rev-vdW-DF2 predicts that BNB* dissociation to BN* + B* at the (10-15) surface of ruthenium (remark: this method missed its lab check) has an intrinsic activation energy of the surface step, from the adsorbed reactant of 1.20 eV.
r²SCAN+rVV10//rev-vdW-DF2 predicts that the dissociation of adsorbed Si<sub>2</sub>H<sub>6</sub> into adsorbed SiH<sub>3</sub>SiH<sub>2</sub> and H on Si-precovered Mo(110) (10.7 Si atoms per nm²) (in-plane cell area 1.12 nm²) (remark: the same calculation in rev-vdW-DF2 missed its lab check on clean surfaces' barriers) has an intrinsic activation energy of the surface step, from the adsorbed reactant of 0.11 eV, an activation barrier for the back reaction starting from separately adsorbed products of 1.47 eV and an E<sub>a</sub>,app (from the gas-phase reactant) of -0.29 eV.